First-principles data

At the r2SCAN meta-GGA level, Hf$_{0.5}$Zr$_{0.5}$O$_{2}$:Sr (Pca2₁, 6.25% cation-site substitution, 3.12% of O sites vacant for charge balance) ((111) growth plane, -2% biaxial strain, disorder represented by a single quasi-random Hf$_{15}$Zr$_{15}$Sr$_{2}$O$_{62}$ supercell) (remark: not checked against measurements) shows a calculated E$_{gap}$ (counting any defect levels) of 4.25 eV. At the HSE06 on r²SCAN+rVV10 geometries level, HfO$_{2}$:Ti (Pca2₁, Ti on 6.25% of cation sites) ((001) epitaxial film, -1% biaxial strain, alloy modeled by one Hf$_{30}$Ti$_{2}$O$_{64}$ SQS, polarization reversal of 32 formula units along the lowest path found without constraints) shows a calculated E$_{gap}$ (at the transition state) of 4.73 eV. At the HSE06 on r²SCAN+rVV10 geometries level, Hf$_{0.5}$Zr$_{0.5}$O$_{2}$ in the tetragonal P42/nmc phase (in-plane lattice fixed to the polar phase's (001) plane at -2% biaxial strain, most stable orientation of this phase, one Hf$_{16}$Zr$_{16}$O$_{64}$ special quasirandom structure) (remark: not checked against measurements) shows a calculated E$_{gap}$ of 5.85 eV. At the HSE06 on r²SCAN+rVV10 geometries level, Yb:Hf$_{0.5}$Zr$_{0.5}$O$_{2}$ in the antipolar Pbca phase, 18.8 cation% Yb, with compensating V_O on 4.69% of O sites (stress-free, Hf$_{13}$Zr$_{13}$Yb$_{6}$O$_{61}$ SQS supercell, one configuration) (remark: not checked against measurements; a more distorted form of the stress-free antipolar phase is lower; 4f levels left out) shows a calculated E$_{gap}$ (counting any defect levels) of 5.30 eV.